the gas-phase dissociation Nb(NtBu)(OH)2⁻ → Nb(NtBu)(OH) + OH⁻ was studied in ωB97M-V//ωB97X-D3(BJ) (remark: not checked against measurements; a ground state's spin is unsure), where its dissociation energy at 0 K equals 4.45 eV.
Ru(N₂)⁻(g) → Ru⁻(g) + N₂(g) was studied in ωB97M-V//ωB97X-D3(BJ) (remark: not checked against measurements; unsure, as CCSD(T) disagrees; spin-contaminated; an atom's spin-orbit lowering may be too small), where its dissociation energy at 0 K equals 0.33 eV.